Computed values

According to rev-vdW-DF2//r2SCAN+rVV10, tetrakis(dimethylamido)hafnium adsorbed on a full inhibitor layer of benzotriazole (bound by benzotriazole + OH* → C6H4N3* + H2O; 2.1 per nm²), less one molecule per cell, on a-SiO₂ (4.1 OH/nm²) (1.45 nm² cell) (remark: not checked against measurements; one patch of a glass that a learned potential made; the reference layer relaxed to a lower form; the slab has a lower form) has a molecular adsorption energy (negative if bound) of -0.74 eV.